Simulation summary

Mg2NiIn8 (P4/mmm), (001) surface by DFT (r2SCAN) → r2SCAN E_ads(CO, molecular) -0.40 eV